First-principles data

compound & case & functional & result \\
\hline
solid Hf(C9H27Si4)(NMe2)3 (C9H27Si4 has SMILES C[Si](C)(C)[Si-]([Si](C)(C)C)[Si](C)(C)C) & molecular crystal, sp. gr. R3c, Z(primitive) = 2 & rev-vdW-DF2 & average Hf–N bond length 2.017 Å; average Hf–Si bond length 2.735 Å; shortest intermolecular H···H distance 2.11 Å; minimum intermolecular C–H distance 3.02 Å; shortest intermolecular C···C distance 3.75 Å \\
solid Hf(C14H20NSi2)(NMe2) (C14H20NSi2 has SMILES C[Si](C)([N-][Si](C)(C)[c-]1cccc1)[c-]1cccc1) & molecular crystal, space group P21/c, Z = 4 in the primitive cell, hypothetical structure based on the Zr analogue & rev-vdW-DF2 & average Hf–N bond length 2.110 Å; average Hf–C bond length 2.520 Å; minimum intermolecular C–H distance 2.68 Å; shortest intermolecular H···H distance 2.11 Å; shortest intermolecular C···C distance 3.51 Å \\